crystal & method & remark & hopping diffusion barrier E_hop along the lowest-barrier direction [eV] \\
\hline
isolated Mo adatom on Cu(111) whose top layer contains Zr at a fraction of 1/4 & RPBE & not checked against measurements; the added element's arrangement is assumed & 0.048 \\